DFT results

Within PBEsol on HSE06 geometries, Cl on O's site next to Mg on Zr's site in monoclinic ZrO2 in P21/c (charge 0, spin 1/2, on the O site with 3 Zr at a mean 2.09 Å, about C1 symmetry, nucleus: Zr with 6 O at 2.05 to 2.25 Å and 1 Cl at 2.67 Å, 5.1 Å from the atom with the most spin) (remark: this charge is never the stable one; the isotropic part is numerically unsure by about 3 MHz; the isotropic part lacks core polarization) is found to have a ⁹¹Zr isotropic hyperfine coupling constant of -1.14 MHz.